DFT results

MS1 gives a neutral Mg monovacancy in MgScIr₄Ga₂ in No. 123 (32-atom simulation cell, with respect to the elemental phases) (remark: doubtful: it includes the strain energy of another functional's geometry) a defect formation enthalpy ΔHf of 3.18 eV. PET-MAD-S 1.6 (machine-learned potential) gives a neutral As monovacancy (site 2 of 5) in Ga₇PAs₅Sb in No. 8 (42-atom simulation cell, with respect to the elemental phases) a defect formation enthalpy ΔHf of 3.78 eV. HSE06 predicts that neutral antisite Fe on the Ni sublattice (14-fold site) in YFe₄Ni₈ in No. 12 (26-atom simulation cell, with respect to the elemental phases) (remark: doubtful: it includes the strain energy of another functional's geometry) has a defect formation enthalpy ΔHf of 0.25 eV. PBEsol predicts that a neutral Ru monovacancy in Zr₆RuIn in No. 148 (32-atom simulation cell, with respect to the elemental phases) has a defect formation enthalpy ΔHf of 2.81 eV. HSE06 gives neutral antisite Sn on the Hf sublattice in SnHf₂MoS₈ in No. 12 (24-atom simulation cell, with respect to the elemental phases) (remark: doubtful: it includes the strain energy of another functional's geometry) a defect formation enthalpy ΔHf of 4.08 eV. PET-MAD-S 1.6 (machine-learned potential) gives a neutral Sb monovacancy in Au₂GeSb in No. 166 (28-atom simulation cell, with respect to the elemental phases) (remark: doubtful: the cell's symmetry or starting geometry may have kept it from a lower structure) a defect formation enthalpy ΔHf of 0.18 eV. AM05 gives a neutral Mg monovacancy (next to 10 Mg and 2 Y) in Mg₁₄YSn in No. 187 (32-atom simulation cell, with respect to the elemental phases) (remark: doubtful: it includes the strain energy of another functional's geometry) a defect formation enthalpy ΔHf of 1.33 eV. PBEsol gives a neutral Sb-on-In antisite in Au2AgInSb in P3m1 (30-atom cell, from the pure elements) a defect formation enthalpy ΔHf of 0.43 eV. SOGGA predicts that a neutral Zn interstitial in YCo2Zn in R3m (32-atom cell, from the pure elements) (remark: doubtful: it includes the strain energy of another functional's geometry) has a defect formation enthalpy ΔHf of 0.17 eV. PET-MAD-S 1.6+D3(BJ) (machine-learned potential) predicts that a neutral Li interstitial in In8P5Sb3 in Cm (32-atom cell, from the pure elements) has a defect formation enthalpy ΔHf of -0.63 eV. HSE06 gives a neutral O self-interstitial in LaTaN₂O in No. 57 (40-atom simulation cell, with respect to the elemental phases) (remark: doubtful: it includes the strain energy of another functional's geometry) a defect formation enthalpy ΔHf of -0.13 eV. PBEsol predicts that a neutral Zr monovacancy in Zr₂TiC₃ in No. 139 (30-atom simulation cell, with respect to the elemental phases) has a defect formation enthalpy ΔHf of 9.33 eV. r2SCAN gives a neutral Ga vacancy (next to 6 Ru and 3 Sc) in ScRuGa in P-62m (27-atom cell, from the pure elements) a defect formation enthalpy ΔHf of 3.11 eV. r2SCAN predicts that a neutral P monovacancy in La₂PTe in No. 160 (28-atom simulation cell, with respect to the elemental phases) has a defect formation enthalpy ΔHf of 4.46 eV. PBEsol gives neutral antisite Ru on the Zr sublattice in ZrRuPdGa in No. 119 (32-atom simulation cell, with respect to the elemental phases) a defect formation enthalpy ΔHf of 2.47 eV. r2SCAN+rVV10 gives a neutral Nb monovacancy in Ta₂NbWS₈ in No. 156 (48-atom simulation cell, with respect to the elemental phases) a defect formation enthalpy ΔHf of 6.05 eV. PBEsol predicts that a neutral In vacancy in WPt9In2 in P4/mmm (24-atom cell, from the pure elements) has a defect formation enthalpy ΔHf of 2.63 eV. r2SCAN predicts that a neutral Pt vacancy in PtPd2Cu9 in P4/mmm (48-atom cell, from the pure elements) has a defect formation enthalpy ΔHf of 1.97 eV. HSE06 predicts that a neutral Ca vacancy (next to 9 Ca and 3 Mg) in Ca5Mg in P-62m (36-atom cell, Mg-rich) (remark: doubtful: it includes the strain energy of another functional's geometry) has a defect formation enthalpy ΔHf of 0.87 eV. r2SCAN predicts that a neutral In monovacancy (site 1 of 2) in FeRh₄ZnIn₂ in No. 123 (32-atom simulation cell, with respect to the elemental phases) has a defect formation enthalpy ΔHf of 3.19 eV. PBEsol predicts that a neutral Se-on-S antisite in Sr3SSe2 in Immm (30-atom cell, from the pure elements) has a defect formation enthalpy ΔHf of 0.22 eV. LDA predicts that a neutral S vacancy (site 4 of 7) in Nb3MoS7Se in R3m (36-atom cell, from the pure elements) (remark: doubtful: it includes the strain energy of another functional's geometry) has a defect formation enthalpy ΔHf of 2.71 eV. TM gives neutral antisite Sb on the As sublattice (site 2 of 3) in ordered GaP₀.₂₅As₀.₃₇₅Sb₀.₃₇₅ in No. 156 (48-atom simulation cell, with respect to the elemental phases) (remark: doubtful: it includes the strain energy of another functional's geometry) a defect formation enthalpy ΔHf of 0.39 eV. rev-vdW-DF2 predicts that a neutral Rh vacancy (6-fold site) in AgRh5Se8 in I-4m2 (28-atom cell, from the pure elements) (remark: doubtful: it includes the strain energy of another functional's geometry) has a defect formation enthalpy ΔHf of 1.53 eV.